Simulation summary

Formula  Symmetry  Method  Net moment [μB per atom]
RbNiThS3  Cmcm, #63  r²SCAN+rVV10  0.00
CaFe4Ga8  I4/mmm, #139  DFT (r2SCAN)  0.68
Hf2NbMn9  R-3m, #166  DFT (r2SCAN)  0.00
Na3RuO5  P3121, #152  DFT (r2SCAN)  0.00
TiNi12Zn3  P4/mmm  DFT (r2SCAN)  0.28
Mg2FeO3  Cm  r²SCAN+U  0.00
Y7Ni2Se2  Imm2  DFT (r2SCAN)  0.11
YCu6O8  Fm-3m, #225  DFT (r2SCAN)  0.06
SrMnO2Cl  Cmcm  r²SCAN+U  0.00
schreibersite (Fe2NiP)  -  DFT (r2SCAN)  1.20
Sc4Mg5Ag  P4/mmm, #123  DFT (r2SCAN)  0.00
ZnMn4O8  R-3m, #166  r²SCAN+U  0.00